Calculated properties

| compound | case | functional | remark | result |
|---|---|---|---|---|
| Ru(0001)/a-SiO2/Ru(0001) stack with 1.1 extra O atoms per nm² | added F atom (bonded to 1 Si at 1.61 Å and 1 Ru at 2.42 Å with an angle of 113°; 2.4 Å into the amorphous SiO2 from the electrode's outer plane) at F on O's site (2.4 Å into the amorphous SiO2 from the electrode's outer plane) in a stack | r2SCAN ΔSCF | atoms' shifts narrowly missed their lab check; one small model of the interface; the oxide's binding energies are probably too high | XPS binding energy of F 1s with respect to the Fermi level, calibrated to a single experimental line 686.36 eV |
| Mo(110), with half a layer of O in threefold hollows (2×1) | F atom (bonded to 3 Mo of the surface) of reacted HF (split into F (on Mo) and H (on Mo)), coverage 0.89 per nm² | r2SCAN ΔSCF on r2SCAN+rVV10 geometries | its lab check passed, but had no case like this; other products may be lower | Fermi-referenced F 1s XPS binding energy calibrated to a single measured peak 684.73 eV |
| bare Co(0001) | F atom (in F5Mo; bonded to Mo, and to Co of the surface; F-Mo 2.04 Å, F-surface Co 2.02 Å; one of 2 alike) of reacted MoF6 (split into F5Mo (on Co) and F (on Co)), coverage 1.19 per nm² | RPBE ΔSCF on r2SCAN+rVV10 geometries | its lab check passed, but had no case like this; other products may be lower | Fermi-referenced F 1s XPS binding energy calibrated to a single measured peak 683.55 eV |
| bare (-111) surface of monoclinic HfO2 | F atom (in C4F5; bonded to C, and to Hf of the surface) of reacted hexafluorobutadiene (split into C4F5 (on Hf and O) and F (on Hf)), coverage 0.76 per nm² | r2SCAN ΔSCF on r2SCAN+rVV10 geometries | its lab check passed, but had no case like this; other products may be lower | F 1s core ionization energy (relative to the vacuum level of the surface with no adsorbate, calibrated using one experimental peak) 692.95 eV |
| amorphous Al2O3 with 7.2 OH per nm² | F atom (bonded to Al of the surface; accepting an H bond from O) of reacted F2 (split into 2 × F (on Al)), coverage 0.90 per nm² | PBEsol ΔSCF on r2SCAN+rVV10 geometries | its lab check passed, but had no case like this; one small patch, and a learned potential made the glass; the surface is metastable, as it has a lower form; other products may be lower | F 1s core ionization energy (relative to the vacuum level of the surface with no adsorbate, calibrated using one experimental peak) 691.18 eV |
| OH-terminated amorphous InGaZnO4 (6.9 OH nm⁻²) | F atom (bonded to Ga and Zn of the surface) of reacted F2 (split into F (on Ga and Zn) and F (on Ga)), coverage 0.86 per nm² | r2SCAN ΔSCF on r2SCAN+rVV10 geometries | its lab check passed, but had no case like this; one small patch, and a learned potential made the glass; the surface is metastable, as it has a lower form; other products may be lower | F 1s core ionization energy (relative to the vacuum level of the surface with no adsorbate, calibrated using one experimental peak) 688.66 eV |
| Cu(111) (clean surface) | F atom (in F3Ge; bonded to Ge, and to Cu of the surface; one of 2 alike) of reacted GeF4 (split into F3Ge (on Cu) and F (on Cu)), coverage 1.14 per nm² | r2SCAN ΔSCF on r2SCAN+rVV10 geometries | its lab check passed, but had no case like this; other products may be lower | Fermi-referenced F 1s XPS binding energy calibrated to a single measured peak 684.11 eV |
| bare NiSi (010) substrate (Pnma axes, b < a, c) | F atom (bonded to Mo, and to Ni of the surface) of intact adsorbed MoF6, coverage 0.89 per nm² | r2SCAN ΔSCF on r2SCAN+rVV10 geometries | its lab check passed, but had no case like this; the thin slab distorts; the surface is metastable, as it has a lower form; partly dissociated, with a bond stretched by over 18%; at best metastable, as a reacted form is lower | Fermi-referenced F 1s XPS binding energy calibrated to a single measured peak 684.32 eV |